DFT results

Calculations on the (100) surface of PdAgO2 (space group C2/m) (5.7 Å film) with MS0 yield a calculated minimum direct band gap of 0.776 eV.